Formula & Symmetry & Case & Method & Remark & net spin moment [μ_B/atom] \\
\hline
Co & R-3m & (0001) surface, 22.6 Å film & DFT (PBEsol) & - & 1.7 \\
(11$\bar{2}$0)-oriented Ni1 Pd1 surface & P3m1 & 4.0 Å film & HSE06 hybrid DFT & doubtful: the run may have ended in a false, metastable or unconverged electronic or spin state & 0.7 \\
Cu4 Ni1 & - & (110) thin film, about 8 Å thick ({210} on the underlying cubic axes), with Ru for the outermost Cu & vdW-DF-cx & - & 0.5 \\
(100)-oriented Fe3 Ni2 Pt4 surface & C2/m & 7.8 Å film & r2SCAN meta-GGA & - & 1.4 \\
(010)-oriented Ge1 Mn1 Zr1 surface & Pnma & 5.6 Å film & r2SCAN meta-GGA & - & 0.9 \\
(110)-oriented Al1 Ni1 Pd1 Rh1 surface & F$\bar{4}$3m & 6.3 Å film & HSE12s & - & 0.5 \\
Au1 C1 Mn2 & R$\bar{3}$m & - & BEEF-vdW & - & 1.2 \\
ScTiCo8Au2 & P-4m2 & - & OFR2 & doubtful & 0.9 \\